We ran r²SCAN on V2WNb2 (#166) and found that its density ρ is 10.03 g cm⁻³, its average nearest-neighbor distance ⟨d_NN⟩ is 2.695 Å, its unit-cell parameter a is 4.432 Å, its c-axis length is 13.77 Å and its ⟨d_NN⟩ (Nb site, 8-fold coordination) is 2.731 Å.

When Cu3Rh2Pt (#156) is calculated with r²SCAN, the density ρ is 12.51 g cm⁻³, the average nearest-neighbor distance ⟨d_NN⟩ is 2.575 Å, the unit-cell parameter a is 2.670 Å, the c-axis length is 12.72 Å and the ⟨d_NN⟩ (Cu site, 12-fold coordination) is 2.623 Å.

We ran r²SCAN on Fr2CaTe2 (#72) and found that its density ρ is 4.700 g cm⁻³, its average nearest-neighbor distance ⟨d_NN⟩ is 3.404 Å, its unit-cell parameter a is 8.501 Å, its cell length b is 15.78 Å, its c-axis length is 7.810 Å and its ⟨d_NN⟩ (Ca site, 4-fold coordination) is 3.057 Å.

We ran r²SCAN on TaIrCu (#44) and found that its density ρ is 16.63 g cm⁻³, its average nearest-neighbor distance ⟨d_NN⟩ is 2.697 Å, its unit-cell parameter a is 2.857 Å, its cell length b is 3.734 Å, its c-axis length is 8.175 Å and its ⟨d_NN⟩ (Cu site, 12-fold coordination) is 2.741 Å.